Computed values

compound; space group; theory; result
orthorhombic YScHf; Cmcm, #63; r²SCAN; resistivity times mean free path along worst axis 31.6 ×10⁻¹⁶ Ω m²
triclinic C₁₇H₈Fe₂O₅; P1̄, #2; r2SCAN+rVV10; "electrons per atom (filled shells, Fe 3d) 6.8; band centre from the valence band top (filled shells, Fe 3d) -1.95 eV; electrons per atom (filled shells, H 1s) 0.7; band centre from the valence band top (filled shells, H 1s) -6.55 eV; electrons per atom (filled shells, C 2p) 2.6; band centre from the valence band top (filled shells, C 2p) -5.61 eV"